bare Co(0001) surface, reaction Ru(tmm)(CO)3 → Ru(tmm)(CO)2* + CO* (Ru(tmm)(CO)3 = tricarbonyl(trimethylenemethane)ruthenium) at a full inhibitor layer of 3-hexyne (bound by hexyne → C6H9* + ½ H2; 3.4 per nm²), 1.47 nm² surface unit cell, gas-phase pressure of 10 Pa | transition-state theory on optB88-vdW//r2SCAN+rVV10 (remark: not checked against measurements; from a constrained structure, not a true saddle; the top is only an upper limit; the top may be a constrained point on the way into the layer; with estimated vibrations) | log₁₀ of the net reaction rate per surface site (s⁻¹) at 150 °C, side reactions ignored: -21.9 | log₁₀ of the net reaction rate per surface site (s⁻¹) at 250 °C, side reactions ignored: -18.0 | log₁₀ of the net reaction rate per surface site (s⁻¹) at 350 °C, side reactions ignored: -15.3
a-HfO₂ with a surface OH coverage of 6.7 per nm², reaction Hf(NO3)4 → Hf(NO3)3* + NO3* at a full inhibitor layer of acetic acid (bound by AcOH + OH* → C2H3O2* + H2O; 6.7 per nm²), 1.19 nm² surface unit cell, gas-phase pressure of 10 Pa | transition-state theory on HSE06-D3(BJ)//r2SCAN+rVV10 (remark: not checked against measurements; a higher saddle may lie on the way; a surface atom is drawn up, over an unknown barrier; no saddle was found; one patch of a glass that a learned potential made; the product can fall back, so it assumes a further step that takes 1 s; the products lie above the transition state; with estimated vibrations) | log₁₀ of the net reaction rate per surface site (s⁻¹) at 150 °C, side reactions ignored: -28.8 | log₁₀ of the net reaction rate per surface site (s⁻¹) at 250 °C, side reactions ignored: -24.4 | log₁₀ of the net reaction rate per surface site (s⁻¹) at 350 °C, side reactions ignored: -23.0
amorphous MoO₃ with an OH density of 4.1 nm⁻², as a model of native Mo oxide, reaction Ru(tmm)(CO)3 → Ru(tmm)(CO)2* + CO (Ru(tmm)(CO)3 = tricarbonyl(trimethylenemethane)ruthenium), 1.46 nm² surface unit cell, gas-phase pressure of 10 Pa | transition-state theory on r2SCAN+rVV10 (remark: this method missed its lab check on sticking probabilities; an approximate top, which may be no true saddle; its electronic state is in doubt; one patch of a glass that a learned potential made) | log₁₀ of the net reaction rate per surface site (s⁻¹) at 150 °C, side reactions ignored: -9.8 | log₁₀ of the net reaction rate per surface site (s⁻¹) at 250 °C, side reactions ignored: -7.9 | log₁₀ of the net reaction rate per surface site (s⁻¹) at 350 °C, side reactions ignored: -6.5 | log₁₀ of the net reaction rate per surface site (s⁻¹) at 450 °C, side reactions ignored: -5.5
TiN (100), bare, reaction [C4H10N]* + Mo(CO)6 → [C4H10N]Mo(CO)5* + CO at a full inhibitor layer of butylamine (bound by BuNH2 → C4H10N* + ½ H2; 5.6 per nm²), 1.78 nm² surface unit cell, gas-phase pressure of 10 Pa | transition-state theory on optB88-vdW//r2SCAN+rVV10 (remark: not checked against measurements; from a constrained structure, not a true saddle; its electronic state is in doubt; the final products' energy is unknown; with estimated vibrations) | log₁₀ of the net reaction rate per surface site (s⁻¹) at 150 °C, side reactions ignored: -44.8 | log₁₀ of the net reaction rate per surface site (s⁻¹) at 250 °C, side reactions ignored: -36.6 | log₁₀ of the net reaction rate per surface site (s⁻¹) at 350 °C, side reactions ignored: -31.0
a-SiO₂ with a surface OH coverage of 4.1 per nm², reaction [C2H3O2]* + RuCpEt(CO)2 → [C2H3O2]Ru(C5H5)Et(CO)* + CO (RuCpEt(CO)2 = dicarbonyl(cyclopentadienyl)(ethyl)ruthenium) at a full inhibitor layer of acetic acid (bound by AcOH + OH* → C2H3O2* + H2O; 3.4 per nm²), 1.45 nm² surface unit cell, gas-phase pressure of 10 Pa | transition-state theory on optB88-vdW//r2SCAN+rVV10 (remark: not checked against measurements; an unconfirmed saddle; one patch of a glass that a learned potential made; the slab has a lower form; with estimated vibrations) | log₁₀ of the net reaction rate per surface site (s⁻¹) at 150 °C, side reactions ignored: -18.7 | log₁₀ of the net reaction rate per surface site (s⁻¹) at 250 °C, side reactions ignored: -15.4 | log₁₀ of the net reaction rate per surface site (s⁻¹) at 350 °C, side reactions ignored: -13.1
a-Al₂O₃ with 7.2 F/nm², reaction Hf(NEtMe)4 → Hf(NEtMe)3* + NEtMe* (Hf(NEtMe)4 = tetrakis(ethylmethylamido)hafnium), 2.22 nm² surface unit cell, gas-phase pressure of 10 Pa | transition-state theory on HSE06-D3(BJ)//r2SCAN+rVV10 (remark: r2SCAN+rVV10 missed its lab check on sticking probabilities; includes a rearrangement of the surface; one patch of a glass that a learned potential made; the slab has a lower form) | log₁₀ of the net reaction rate per surface site (s⁻¹) at 150 °C, side reactions ignored: 3.4 | log₁₀ of the net reaction rate per surface site (s⁻¹) at 250 °C, side reactions ignored: 4.0 | log₁₀ of the net reaction rate per surface site (s⁻¹) at 350 °C, side reactions ignored: 4.0 | log₁₀ of the net reaction rate per surface site (s⁻¹) at 450 °C, side reactions ignored: 4.0
hydrogen-passivated Si₀.₅Ge₀.₅(100)-(2×1) surface with a single H on every dimer atom, reaction MoCl5 → MoCl4* + Cl* (opening one of the surface's Si-Ge bonds), 1.22 nm² surface unit cell, gas-phase pressure of 10 Pa | transition-state theory on r2SCAN+rVV10 (remark: this method missed its lab check on sticking probabilities; a higher saddle may lie on the way; its electronic state is in doubt; one random arrangement of the alloy; other bonds change too; the product can fall back, so it assumes a further step that takes 1 s; with estimated vibrations) | log₁₀ of the net reaction rate per surface site (s⁻¹) at 150 °C, side reactions ignored: -1.6 | log₁₀ of the net reaction rate per surface site (s⁻¹) at 250 °C, side reactions ignored: -2.1 | log₁₀ of the net reaction rate per surface site (s⁻¹) at 350 °C, side reactions ignored: -3.8 | log₁₀ of the net reaction rate per surface site (s⁻¹) at 450 °C, side reactions ignored: -5.1
bare W(110) surface, reaction C2H5S* + H2O → EtSH + OH* at a full inhibitor layer of ethanethiol (bound by EtSH → C2H5S* + ½ H2; 6.1 per nm²), 1.48 nm² surface unit cell, gas-phase pressure of 10 Pa | transition-state theory on r2SCAN+rVV10 (remark: this method missed its lab check on layers' densities and losses; the loss may only thin the layer) | log₁₀ of the net reaction rate per surface site (s⁻¹) at 150 °C, side reactions ignored: -11.2 | log₁₀ of the net reaction rate per surface site (s⁻¹) at 250 °C, side reactions ignored: -8.0 | log₁₀ of the net reaction rate per surface site (s⁻¹) at 350 °C, side reactions ignored: -5.9 | log₁₀ of the net reaction rate per surface site (s⁻¹) at 450 °C, side reactions ignored: -4.4